Computed values

Fe12 O30 P1 V5 (C2) by r²SCAN+U → largest atom-resolved magnetic moment 3.95 μ_B, J_s 0.00 T, energetic preference for ferromagnetism over the lowest-lying alternative ordering -70.6 meV per magnetic atom